Simulation summary

monoclinic HfO2 in P21/c, In on Hf's site next to a vacancy of O, charge -2, spin 1/2, on the O site with 3 Hf at a mean 2.08 Å, about C1 symmetry, nucleus: Hf with 6 O at 2.10 to 2.24 Å, with the most spin by PBEsol on HSE06 geometries → spin-up minus spin-down electron count in the atom's Voronoi cell 0.306 electrons
4H-carborundum, F-for-C substitution paired with a N-for-C substitution, 4H polytype, charge -1, spin 1/2, on the hexagonal site of C and the quasi-cubic site of C, about C1 symmetry, nucleus: Si with 3 C at 1.89 to 1.94 Å, 2.97 Å from the atom with the most spin by r2SCAN on HSE06 geometries → spin-up minus spin-down electron count in the atom's Voronoi cell 0.171 electrons
β-Si3N4 in P63/m, interstitial C, charge +1, spin 1/2, about C1 symmetry, nucleus: Si with 4 N at 1.70 to 1.73 Å, 2.54 Å from the atom with the most spin by DD-PBE0 on HSE06 geometries → spin-up minus spin-down electron count in the atom's Voronoi cell 0.023 electrons
sinoite (disilicon dinitride oxide), Cu-for-Si substitution, charge 0, spin 3/2, about C1 symmetry, nucleus: Si with 1 O at 1.61 Å and 3 N at 1.71 to 1.77 Å, 3.16 Å from the atom with the most spin by r2SCAN on HSE06 geometries → spin-up minus spin-down electron count in the atom's Voronoi cell 0.003 electrons